DFT results

Formula & Space group & Theory & Cell volume per atom [A^3/atom] \\
\hline
Se$_3$Sn$_2$ & R$\bar{3}$, #148 & r²SCAN & 28.8 \\